Calculated properties

| Crystal | Symmetry | Case | Functional | Remark | Result |
|---|---|---|---|---|---|
| rock-salt LiCl | Fm-3m | +0.8% biaxial strain in the (110) plane | rSCAN | - | hole effective mass (harmonic mean over directions) 1.176 m_e; strain energy E_s 0.220 meV atom⁻¹; avg. in-plane stress (+ = tension) 0.612 GPa |
| LuYMg8Rb2Sb8 | C2/m, monoclinic | +1% biaxial strain parallel to (001) | DFT-PBEsol | - | hole effective mass (harmonic mean over directions) 0.200 m_e; strain energy E_s 1.331 meV atom⁻¹; avg. in-plane stress (+ = tension) 0.735 GPa |
| LiScSe2 | Imma | - | rSCAN | - | hole effective mass (harmonic mean over directions) 0.398 m_e |
| ordered MgS0.5Se0.375Te0.125 | P3m1, trigonal | - | GLLB-SC | - | hole effective mass (harmonic mean over directions) 0.514 m_e |
| ScInO3 | P6_3/mmc, hexagonal | - | DFT-PBE | doubtful | hole effective mass (harmonic mean over directions) 0.713 m_e |
| AgSbSSe | R3m | - | DFT-PBE | - | hole effective mass (harmonic mean over directions) 0.177 m_e |
| Ga4GeO8 | C2/m | on the lattice of In4GeO8 | DFT-PBE | doubtful | hole effective mass (harmonic mean over directions) 2.982 m_e |
| Pb2CdTe3 | P-3m1, trigonal | - | DFT-r2SCAN | - | hole effective mass (harmonic mean over directions) 0.440 m_e |